Simulation summary

[PBEsol ΔSCF on r2SCAN+rVV10 geometries] clean Ru(0001), surface Ru atom (bonded to H and 9 Ru; level with the adsorbate-free surface's top heavy atom; one of 2 alike) beside the adsorbed product of the step RuCp2 → C10H9Ru* + H* (RuCp2 dissociates at a C-H bond of a ring), adsorbed at an areal density of 0.99/nm² (remark: its lab check passed, but had no case like this; the product may have lower forms): Ru 3d5/2 core-level binding energy relative to EF (calibrated against one experimental peak) = 279.70 eV, Ru 3d5/2 chemical shift referenced to the substrate's own Ru 3d5/2 line = -0.29 eV
[r2SCAN ΔSCF on r2SCAN+rVV10 geometries] RuAl(110) (clean surface), surface Ru atom (bonded to 6 Al and 4 Ru, and to O and C of the adsorbate; 0.1 Å above the adsorbate-free surface's top heavy atom; one of 2 alike) beside reacted Cr(CO)6 (split into C5CrO5 (on Al and Ru) and CO (on Al and Ru)), adsorbed at an areal density of 1.00/nm² (remark: its lab check passed, but had no case like this; its calibration, in a metal, may not carry over; other products may be lower): Ru 3d5/2 core-level binding energy relative to EF (calibrated against one experimental peak) = 278.90 eV
[PBEsol ΔSCF on r2SCAN+rVV10 geometries] hydroxylated (1̄11) surface of monoclinic HfO₂ with 2.3 terminal and 2.3 bridging OH groups per nm², Ru atom (bonded to 7 C) of intact adsorbed tricarbonyl(1,3-cyclohexadiene)ruthenium, adsorbed at an areal density of 0.76/nm² (remark: its lab check passed, but had no case like this; its calibration, in a metal, may not carry over; less sure for a transition metal in a compound): Ru 3d5/2 XPS binding energy referred to the vacuum level of the surface before adsorption and calibrated to a single measured peak = 286.99 eV
[HSE06 ΔSCF on r2SCAN+rVV10 geometries] bare non-crystalline InGaZnO₄, Ru atom (bonded to 10 C, and to In of the surface) of intact adsorbed RuCp2, adsorbed at an areal density of 0.86/nm² (remark: its lab check passed, but had no case like this; one small patch, and a learned potential made the glass; its calibration, in a metal, may not carry over; a bond of the surface opens; less sure for a transition metal in a compound): Ru 3d5/2 XPS binding energy referred to the vacuum level of the surface before adsorption and calibrated to a single measured peak = 287.46 eV
[RPBE ΔSCF on r2SCAN+rVV10 geometries] Mo(110), with half a layer of O in threefold hollows (2×1), Ru atom (bonded to 7 C) of intact adsorbed tricarbonyl(2,3-dimethylbutadiene)ruthenium, coverage 0.89 per nm² (remark: its lab check passed, but had no case like this; its calibration, in a metal, may not carry over; at best metastable, as a reacted form is lower; less sure for a transition metal in a compound): Ru 3d5/2 core-level binding energy relative to EF (calibrated against one experimental peak) = 280.63 eV